Calculated properties

Task: estimate the HISS result for Lu on Hf's site next to Lu on Hf's site in monoclinic HfO2 (space group P21/c) (net spin 1 μB at charge +1 and 0 μB at charge 0).
Answer: offset ΔQ of the potential energy curve minima for charge states +1 and 0 3.73 amu^½ Å and largest shift in atomic position between the relaxed +1 and 0 charge states 0.19 angstrom